Calculated properties

We ran r2SCAN-D4 on a saddle from the learned potential OrbMol-v2 on the gas-phase protolysis MoH2Cl3 + H2 → MoH3Cl2 + HCl (remark: not checked against measurements; DFT didn't confirm this saddle) and found that its electronic energy of the doublet transition state relative to the separated reactants is 95.1 kJ/mol.

We ran r2SCAN-D4 on a saddle from the learned potential OrbMol-v2 on the gas-phase ligand exchange SiCl(CH3)3 + SiCl(CH3)3 → SiCl2(CH3)2 + Si(CH3)4 (remark: not checked against measurements; DFT didn't confirm this saddle) and found that its transition-state energy without ZPE or thermal corrections vs. the free reactants (singlet route, step 2 of 2) is 204.2 kJ/mol.

We ran PW6B95-D3(BJ) on a saddle from the learned potential OrbMol-v2 on the gas-phase oxidative addition MoCp2 + N2H4 → Mo(NH2)2Cp2 (remark: not checked against measurements; DFT didn't confirm this saddle) and found that its E_el(TS) − ΣE_el(isolated reactants) for the singlet path is 151.9 kJ/mol and its relative electronic energy of the TS, triplet path, referenced to infinitely separated reactants is 179.4 kJ/mol.

We ran PBE0-D3(BJ) on a saddle from the learned potential OrbMol-v2 on the gas-phase abstraction Rh(MeCp)(chd) + OH → Rh(cyclo[C(CH2)CHCHCHCH])(chd) + H2O (chd: 1,3-cyclohexadiene) (remark: not checked against measurements; DFT didn't confirm this saddle) and found that its electronic energy of the doublet transition state relative to the separated reactants is -2.6 kJ/mol.

We ran PW6B95-D3(BJ) on a saddle from the learned potential OrbMol-v2 on the gas-phase oxidative addition Cu(hfac) + SiH2Cl2 → CuH(SiHCl2)(hfac) (hfac: hexafluoroacetylacetonate) (remark: not checked against measurements; DFT didn't confirm this saddle) and found that its electronic energy of the transition state for step 2 of 2 with respect to the separated reactants, triplet pathway is 200.3 kJ/mol.

When the formation of ScBr2 and SiBrCl3 from ScBr3 and SiCl3 via gas-phase abstraction is calculated with PW6B95-D3(BJ) on a saddle from the learned potential OrbMol-v2 (remark: not checked against measurements; DFT didn't confirm this saddle), the electronic energy of the doublet transition state relative to the separated reactants is -45.2 kJ/mol.

We ran PW6B95-D3(BJ) on a saddle from the learned potential OrbMol-v2 on gas-phase ligand exchange between MoBr4 and BCl3 to form MoBr3Cl and BBrCl2 (remark: not checked against measurements; DFT didn't confirm this saddle) and found that its electronic energy of the transition state for step 1 of 2 with respect to the separated reactants, triplet pathway is 5.3 kJ/mol.

We ran PBE0-D3(BJ) on a saddle from the learned potential OrbMol-v2 on the oxidative addition reaction Ir(CH2CHCH2)(CO)3 + H2 → IrH2(CH2CHCH2)(CO)3 in the gas phase (remark: not checked against measurements; DFT didn't confirm this saddle) and found that its transition-state energy without ZPE or thermal corrections vs. the free reactants (singlet route, step 1 of 2) is 60.9 kJ/mol and its transition-state energy without ZPE or thermal corrections vs. the free reactants (singlet route, step 2 of 2) is 50.9 kJ/mol.

We ran r2SCAN-D4 on a saddle from the learned potential OrbMol-v2 on the gas-phase reaction MoOCl4 + Si(OH)3(Si(OH)3) → MoO(Si(OH)3)Cl3 + SiCl(OH)3 (second reactant: a molecular model of an oxygen vacancy, which is an Si-Si bond; surface modeled: silica) (remark: not checked against measurements; DFT didn't confirm this saddle) and found that its E_el(TS) − ΣE_el(isolated reactants) for the singlet path is 83.6 kJ/mol.

When the oxidative addition reaction RhCl(CO)2 + Cl2 → RhCl3(CO)2 in the gas phase is calculated with PW6B95-D3(BJ) on a saddle from the learned potential OrbMol-v2 (remark: not checked against measurements; DFT didn't confirm this saddle), the E_el(TS) − ΣE_el(isolated reactants) for the singlet path is -23.3 kJ/mol.

When the gas-phase ligand exchange PtF6 + SiH3N(CH3)2 → Pt(N(CH3)2)F5 + SiH3F is calculated with PBE0-D3(BJ) on a saddle from the learned potential OrbMol-v2 (remark: not checked against measurements; DFT didn't confirm this saddle; strong spin-orbit coupling is left out), the electronic energy of the transition state for step 1 of 2 with respect to the separated reactants, triplet pathway is -172.2 kJ/mol.